DFT results

Within r2SCAN+rVV10, the clean TiC(100) surface with an adsorbed Pd_2 cluster (energetically preferred flat adsorption geometry) is found to have a shortest Pd-Pd distance within the cluster of 2.76 Å, a shortest distance to a surface C atom of 1.96 Å, a net Bader charge on the cluster of -0.37 e, a net Hirshfeld spin moment on the cluster of 0.0 μB and an adhesion energy against the free cluster frozen in this shape (positive if bound) of 6.22 eV.

Within r2SCAN+rVV10, a 5-atom Pd cluster on W(110), with half a layer of O in threefold hollows (2×1) (lowest flat-lying form) (remark: the flat form isn't level) is found to have a shortest Pd-Pd distance within the cluster of 2.74 Å, a shortest distance to a surface O atom of 2.10 Å, a net Bader charge on the cluster of -1.07 e, a net Hirshfeld spin moment on the cluster of 0.0 μB and an adhesion energy against the free cluster frozen in this shape (positive if bound) of 14.27 eV.

Pd_5 cluster on TiN(111) with O at 100% of the next-layer N sites (energetically preferred flat adsorption geometry) was studied in r2SCAN+rVV10 (remark: an idealized termination), where its shortest Pd-Pd distance within the cluster equals 2.60 Å, its shortest distance to a surface O atom equals 2.09 Å, its net Bader charge on the cluster equals 1.08 e, its net Hirshfeld spin moment on the cluster equals 2.9 μB and its adhesion energy against the free cluster frozen in this shape (positive if bound) equals 3.45 eV.

the clean RuO2(110) surface with an adsorbed Pd_3 cluster (most stable three-dimensional or standing geometry) was studied in GGA-PBEsol (remark: the slab's magnetism may be an artefact), where its shortest Pd-Pd distance within the cluster equals 2.49 Å, its shortest distance to a surface O atom equals 2.12 Å, its net Bader charge on the cluster equals 0.51 e, its net Hirshfeld spin moment on the cluster equals 0.0 μB and its adhesion energy against the free cluster frozen in this shape (positive if bound) equals 3.75 eV.

a 2-atom Pd cluster on bare Si(100), with buckled dimers (p(2×2)) (lowest flat-lying form) was studied in r2SCAN+rVV10 (remark: an atom lies within the surface), where its shortest Pd-Pd distance within the cluster equals 3.06 Å, its shortest distance to a surface Si atom equals 2.38 Å, its net Bader charge on the cluster equals -0.80 e, its net Hirshfeld spin moment on the cluster equals 0.0 μB and its adhesion energy against the free cluster frozen in this shape (positive if bound) equals 7.83 eV.

a 4-atom Pd cluster on monolayer 1T-SnS2 (lowest flat-lying form) was studied in r2SCAN+rVV10 (remark: the flat form isn't level), where its shortest Pd-Pd distance within the cluster equals 2.70 Å, its shortest distance to a surface S atom equals 2.29 Å, its net Bader charge on the cluster equals 0.43 e, its net Hirshfeld spin moment on the cluster equals 0.0 μB and its adhesion energy against the free cluster frozen in this shape (positive if bound) equals 9.68 eV.